Calculations on KBaAs [F-43m] with LAK yield an electron band mass of 0.26 mₑ. Calculations on Au2KP [I-42d, tetragonal] (+0.75% (001) biaxial strain) with r2SCAN (remark: doubtful) yield an electron band mass of 0.20 mₑ. Calculations on tetragonal strontium stannate with N12 yield an electron band mass of 0.31 mₑ. Calculations on SrZrSbAsO8 [Cm] with HSE06 yield an electron band mass of 0.61 mₑ. With PBEsol, we obtain for Cs2KGaF6 [Fm-3m] an electron band mass of 0.48 mₑ. With PBEsol, we obtain for TaScCa2O6 [P4/mmm, tetragonal] (remark: doubtful) an electron band mass of 0.42 mₑ. Calculations on TaNa3Se4 [I-42m, tetragonal] (in the Na3TaS4 lattice) with PBEsol yield an electron band mass of 0.91 mₑ. Calculations on wurtzite magnesium selenide ([11-20] axis strained uniaxially by -2.25%) with PBEsol yield an electron band mass of 0.19 mₑ. Calculations on anorpiment (arsenic trisulfide) with mTASK yield an electron band mass of 0.99 mₑ. Calculations on Ga2CuPS2 [I-4m2, tetragonal] ([001] axis strained uniaxially by +4.5%) with LDA yield an electron band mass of 0.10 mₑ. Calculations on CH8N4O4Se [P-1, triclinic] (in the CH8N4O4S lattice) with HSE06+D3(BJ) yield an electron band mass of 0.92 mₑ. Calculations on Zn3CdGa2N2O4 [P1] (-0.75% uniaxial strain along [100]) with PBEsol yield an electron band mass of 0.12 mₑ. Calculations on VTaCu6Te8 [P-4m2, tetragonal] (+3% (110) biaxial strain) with HSE06 yield an electron band mass of 1.54 mₑ. With PBEsol, we obtain for Ga6PAs5 [C2] (+3% uniaxial strain along [100], other dimensions held) an electron band mass of 0.03 mₑ. Calculations on TaCl3Br [C2/m, monoclinic] with HSE06+D3(BJ) yield an electron band mass of 1.91 mₑ. With r²SCAN-L, we obtain for KNbO3 [Amm2] (+4.5% shear strain between [001] and [100]) (remark: doubtful: the cells may differ in a second way, such as a distortion that only some of them made, so their differences needn't come from the stated change) an electron band mass of 0.61 mₑ. With rev-vdW-DF2, we obtain for hydrogen bromide phase III an electron band mass of 0.37 mₑ. With r2SCAN, we obtain for langasite-type SnGa5La3O14 an electron band mass of 0.41 mₑ. Calculations on C3H6N8 [P-1] (at 1 GPa) with rVV10 (remark: doubtful) yield an electron band mass of 4.28 mₑ. With r2SCAN, we obtain for Ba2CN2Cl2 [C2/m, monoclinic] an electron band mass of 0.49 mₑ. Calculations on Hg2GeSiP4 [I-4, tetragonal] with SCAN+rVV10 yield an electron band mass of 0.08 mₑ. With r²SCAN+D3(BJ), we obtain for C10H24As2O4 [C2/m, monoclinic] (remark: doubtful) an electron band mass of 1.61 mₑ. Calculations on ZrLa2MgO6 [R-3, rhombohedral] (+1.5% (0001) biaxial strain) with r2SCAN (remark: doubtful) yield an electron band mass of 2.12 mₑ. Calculations on C5H5BrClN [Pca2_1, orthorhombic] (1.5 GPa) with HLE16 yield an electron band mass of 5.45 mₑ. Calculations on C10H10Br2N2Pd [C2/m, monoclinic] (-3% biaxial (100) strain at constant perpendicular cell length) with r²SCAN+rVV10 (remark: doubtful) yield an electron band mass of 1.74 mₑ. Calculations on Na5H4F [R-3m, rhombohedral] (-0.5% (0001) biaxial strain) with PBEsol yield an electron band mass of 0.50 mₑ. With r2SCAN, we obtain for Sr3As2O8 [R-3m, rhombohedral] an electron band mass of 0.42 mₑ. Calculations on SbI3Cl8 [P-1] with r²SCAN+D3(BJ) yield an electron band mass of 2.06 mₑ. With vdW-DF-C09, we obtain for MoLi2Se4 [Fd-3m, cubic] an electron band mass of 0.38 mₑ. With LAK, we obtain for TiKRbCl6 [I-4, tetragonal] (in the RbKZrCl6 lattice) (remark: doubtful) an electron band mass of 3.22 mₑ. With PBEsol, we obtain for AuIrS4 [P2/m, monoclinic] (+2.25% biaxial (001) strain at constant perpendicular cell length) (remark: doubtful) an electron band mass of 0.44 mₑ. With mBJ, we obtain for CdAg2SiS2Se2 [C2, monoclinic] (+1.6% (001) biaxial strain) an electron band mass of 0.24 mₑ.